Calculated properties

Formula & Symmetry & Theory & Remark & Formation energy [eV per atom] \\
\hline
LaScZn2 & Fm-3m & DFT (PBEsol) & - & -0.26 \\
Ga2LaY & P4/mmm & rMS-RPBEl & - & -0.62 \\
LiLuS2 & I4_1/amd & SCAN & - & -2.08 \\
NSSc2 & R3m & r2SCAN+SOC & - & -2.08 \\
AgAl2Ru2Ti & Cmmm & r2SCAN meta-GGA & - & -0.52 \\
ordered Cd0.6Zn0.4S0.2Te0.8 & Cm & DFT (PBEsol) & - & -0.43 \\
Ta2W4Mo & R-3m & HSE06 hybrid DFT & - & -0.14 \\
IrRhY2 & Fm-3m & HSE06 hybrid DFT & doubtful: it includes the strain energy of another functional's geometry & -1.00 \\
caesium niobate & P4mm & RPA@r2SCAN & - & -2.60 \\
CaSe3Sn2 & Immm & HSE06 hybrid DFT & - & -0.98 \\
Hf3S3Se2Te & P3m1 & r2SCAN+D3(BJ)-ATM & - & -1.61 \\
AgBiBr3Cl3Fr2 & Fmm2 & GAM & doubtful: it includes the strain energy of another functional's geometry & -1.29 \\
MgAg2GeS4 & I-42m & TM & - & -0.51 \\
Mo2N4TaW & P-3m1 & r2SCAN meta-GGA & - & -0.56 \\
BaC2Fe2 & I4/mmm & BLYP & - & -0.14 \\
N6TaTi5 & P-3m1 & r2SCAN meta-GGA & - & -1.80 \\